According to DFT (r2SCAN), BaAgI₂Br (space group C2) has a formation energy of -1.58 eV per atom.